Simulation summary

Within transition-state theory on PBEsol with r2SCAN+rVV10's prefactor, an isolated Pt adatom on Cu(110) under 1.5% biaxial compressive strain (remark: not checked against measurements) is found to have a k_hop,2 per path, second-easiest direction (T = 25 °C) of 2.2e-24 s⁻¹, a k_hop,2 per path, second-easiest direction (T = 100 °C) of 3.8e-17 s⁻¹, a k_hop,2 per path, second-easiest direction (T = 250 °C) of 6.9e-09 s⁻¹ and a k_hop,2 per path, second-easiest direction (T = 400 °C) of 0.00026 s⁻¹.
Within transition-state theory on r2SCAN+rVV10, one adsorbed S atom on an Mo(211) substrate (remark: this method missed its lab check on barriers; the slab's magnetism may be an artefact; the prefactor is assumed, and may be tenfold off) is found to have a k_hop,2 per path, second-easiest direction (T = 25 °C) of 2.8e+06 s⁻¹, a k_hop,2 per path, second-easiest direction (T = 100 °C) of 6.7e+07 s⁻¹, a k_hop,2 per path, second-easiest direction (T = 250 °C) of 2.7e+09 s⁻¹ and a k_hop,2 per path, second-easiest direction (T = 400 °C) of 2.2e+10 s⁻¹.